DFT results

## SiH3CH3* → CH3* + SiH3* on tetragonal WSi2(112) (Si-terminated) with 14.5 Si/nm² preadsorbed, lateral cell area: 1.24 nm²
RPBE//rev-vdW-DF2 results
remark: not checked against measurements; the surface itself rearranges; the layer rearranges into a lower form than its reference; an adsorbed state may be short-lived; the search may have missed a lower arrangement of the layer
surface reaction energy ΔE, each adsorbate in its own cell: -1.29 eV

## the reaction cyclo[C(CH3)CH(O)CHCCH]* → cyclo[C(CH3)CCCHCH(O)]* + H* on Ir(100)
r2SCAN+rVV10//rev-vdW-DF2 results
remark: not checked against measurements
surface reaction energy ΔE, each adsorbate in its own cell: -0.15 eV

## a-SiCN:H with 21 at.% H (modeled as Si46N32C26H28), reaction Si-H + HBr → Si-Br + H2 of one molecule with one Si-H bond, minimum from a search over such bonds
rev-vdW-DF2 on r2SCAN+rVV10 geometries results
remark: the same calculation in r2SCAN+rVV10 missed its lab check on reaction energies; the glass is a bond-switching model; this glass's gap and easiest reactions may be those of defects
final-state energy relative to the free reactant molecule and pristine glass (by-product in the gas phase, negative if exoergic): -1.14 eV

## reaction MoBr2* + H* → MoBr* + HBr* on Mo/Si-terminated tetragonal MoSi2(110)
optB88-vdW//rev-vdW-DF2 results
remark: this method puts whole depositions too far uphill
surface reaction energy ΔE, each adsorbate in its own cell: 1.84 eV